Computed values

Ti2PdPtGeSi (Pmm2), superlattice with 1/1 periodicity / PBE (remark: doubtful) / conduction-band effective mass 0.68 m_0
Na2BiSbS3Se (Imm2), superlattice with 1/1 periodicity / PW91 / calculated band-gap energy 0.37 eV
InGaO2, sheet, two layers, turned 180°, O over O / optB88-vdW (remark: doubtful) / ionization energy 7.66 eV
HfZrSiGeO8 (P2), 2 + 2 superlattice / PBE / hole eff. mass (directional harmonic avg.) 1.516 m_0
Fe2CuPtNi4 (P2/m), 1 + 1 superlattice / PBEsol / DOS near EF (about ±0.4 eV) 1.074 states/eV per atom / spin polarisation near the Fermi level -60.75 % / largest on-site spin moment 2.780 Bohr magnetons
intermetallic Co2AgPd (P-6m2), superlattice with 2/2 periodicity / PBE / net spin moment 0.99 μ_B/atom
hafnium titanium tantalum nitride (HfTiTa2N4) (P2/m) / SevenNet-0 (machine-learned potential) / average volume per atom 10.7 A^3/atom
barium calcium niobium oxide (BaCaNb2O6) (Amm2) / PBEsol (remark: doubtful) / DOS near EF (about ±0.4 eV) 0.245 states/eV per atom
tin diselenide, ultrathin sheet, two monolayers in the same orientation, selenium above selenium / HSE06@PBE / calculated band-gap energy 1.37 eV
PdPtNi2Ge4 (Pm), 1 + 1 superlattice / PET-OMat-S (machine-learned potential) / bulk modulus B 131 GPa
intermetallic Ir2Cu3Ni3 (P2/m), superlattice with 3/3 periodicity / PBE / avg. distance from Ni to its 12 NNs 2.580 angstrom / avg. distance from Cu to its 12 NNs 2.608 angstrom
scandium gallium aluminum oxide (ScGaAl2O6) (Cm), superlattice with 2/2 periodicity / MACE-MPA-0 (machine-learned potential) (remark: doubtful: it relaxed to a cell whose proportions differ from the given one's by over 8%) / formation energy per atom -2.93 eV atom⁻¹